Computed values

## IrSbTe (P213)
r²SCAN results
electrons per atom (filled shells, Ir 5d): 8.1
band centre from the valence band top (filled shells, Ir 5d): -2.52 eV
electrons per atom (filled shells, Sb 5s): 1.7
band centre from the valence band top (filled shells, Sb 5s): -9.14 eV
electrons per atom (filled shells, Sb 5p): 3.2
band centre from the valence band top (filled shells, Sb 5p): -3.18 eV

## Ca3Pd6PtB2 (R-3m)
r²SCAN results
electrons per atom (filled shells, Pd 4d): 9.3
band centre from the Fermi level (filled shells, Pd 4d): -3.60 eV
electrons per atom (filled shells, Pt 5d): 9.3
band centre from the Fermi level (filled shells, Pt 5d): -2.69 eV
electrons per atom (filled shells, B 2p): 2.4
band centre from the Fermi level (filled shells, B 2p): -4.61 eV

## Fe7P4 (P-6m2)
r²SCAN results
electrons per atom (filled shells, Fe 3d): 6.9
band centre from the Fermi level (filled shells, Fe 3d): -2.67 eV
electrons per atom (filled shells, P 3p): 3.8
band centre from the Fermi level (filled shells, P 3p): -5.35 eV

## K2LiScCl6 (P21/c)
r²SCAN+rVV10 results
electrons per atom (filled shells, K 3p): 6.0
band centre from the valence band top (filled shells, K 3p): -11.07 eV
electrons per atom (filled shells, Sc 3d): 1.5
electrons per atom (filled shells, Cl 3p): 5.6
band centre from the valence band top (filled shells, Cl 3p): -1.21 eV